DFT results

We ran DFT-r2SCAN on ordered Sn$_{0.5}$Ge$_{0.5}$InP$_{2}$ [Fmm2, no. 42] ((001) biaxial strain, ε$_{∥}$ = +3%, ε$_{⊥}$ = 0) and found that its calculated electronic band gap is 0.00 eV.